First-principles data

| Compound | Symmetry | System | Theory | Remark | Electron affinity [eV] |
|---|---|---|---|---|---|
| KHTeOF4 | No. 4 | (0 0 1) surface, top layer F, then TeF, from the bulk band edges | HSE06 hybrid DFT | - | 1.57 |
| CoB2S4O16 | No. 14 | (1 0 -1) surface, top layer O (out of 3 O), then O, S, half a layer of O, O, S, BO, 2 O (out of 3 O) and Co, from the bulk band edges | HSE06 hybrid DFT | - | 5.16 |
| KDy(CO3)2 | C2/c | (11-1) surface, ending in O (out of CO2) over CO (out of CO2) and K, from the bulk band edges | HSE06 hybrid DFT | 4f levels left out | 1.48 |
| Cu3VTe3Se | No. 160 | (0001) surface, top layer V, then 3 Te, from the bulk band edges | HSE06 hybrid DFT | - | 3.00 |
| NbBr4 | No. 12 | (1 0 0) surface, top layer Br, then Br and 2 Br, from the bulk band edges | r²SCAN+rVV10 | - | 5.22 |
| MnSc2TeO8 | No. 65 | (1 1 2) surface, top layer 4 O, then MnSc2Te, from the bulk band edges | HSE06 hybrid DFT | - | 5.48 |
| In2GaAs3 | No. 119 | (1 1 6) surface, top layer In2GaAs3, then In2GaAs3, from the bulk band edges | r²SCAN+rVV10 | - | 4.79 |
| YAgW2O8 | No. 12 | (0 1 0) surface, top layer Y, then 2 O and W, from the bulk band edges | r2SCAN meta-GGA | - | 1.89 |
| NiIrF6 | No. 163 | (0001) surface, top layer half a layer of Ni, then 3 F, from the bulk band edges | HSE06 hybrid DFT | - | 8.28 |
| PrSc3(BO3)4 | C2/c | (11-1) surface, ending in O over 2 O, from the bulk band edges | HSE06 hybrid DFT | 4f levels left out | 1.37 |
| Bi2WO6 | No. 41 | (1 0 0) surface, top layer half a layer of O, then O, Bi, W, Bi, O and 4 O, from the bulk band edges | HSE06 hybrid DFT | - | 4.23 |
| MgZnSn2As4 | No. 82 | (0 0 1) surface, top layer half a layer of As, then ZnSn, from the bulk band edges | r²SCAN+rVV10 | - | 4.60 |